First-principles data

strontium indium iridium oxide (Sr2InIrO6) in C2/m was studied in r2SCAN (remark: has imaginary modes), where its frequency of the most unstable phonon mode equals -63 cm^-1.
Within r2SCAN, BaSr2PdO5 in Immm (remark: has imaginary modes) is found to have a frequency of the most unstable phonon mode of -339 cm^-1.
Within r2SCAN+U, scandium indium tungsten oxide (ScInW2O8) in P-3m1 (remark: has imaginary modes) is found to have a frequency of the most unstable phonon mode of -53 cm^-1 and a maximum phonon frequency of 1012 cm^-1.
SrVAsO6 in P-31c was studied in r2SCAN (remark: has imaginary modes), where its frequency of the most unstable phonon mode equals -72 cm^-1 and its maximum phonon frequency equals 740 cm^-1.